Computed values

Electron transport in In₄SnS₈ (#160) was studied in r²SCAN with spin–orbit coupling (remark: The undoped crystal's own electrons and holes change the coefficient by 10 μV/K or more up to 10¹⁸ per cm³ at 900 K, and the second set's often at heavier doping and lower temperature too. Those values hang on the gap, and on giving electrons and holes the same relaxation time. r2SCAN usually makes a gap too narrow. HSE06 gives these bands a gap of 1.26 eV), where its Seebeck coefficient (1e+18 cm⁻³ doping, 300 K) equals -262 μV/K, its Seebeck coefficient (1e+19 cm⁻³ doping, 300 K) equals -100 μV/K and its Seebeck coefficient (1e+20 cm⁻³ doping, 300 K) equals -28 μV/K.
Within r²SCAN with spin–orbit coupling, positive charge carriers (holes) in Ca₄SnS₅ (#79) is found to have a Seebeck coefficient (1e+18 cm⁻³ doping, 300 K) of 613 μV/K, a Seebeck coefficient (1e+19 cm⁻³ doping, 300 K) of 414 μV/K, a Seebeck coefficient (1e+20 cm⁻³ doping, 300 K) of 215 μV/K and a Seebeck coefficient (1e+21 cm⁻³ doping, 300 K) of 23 μV/K.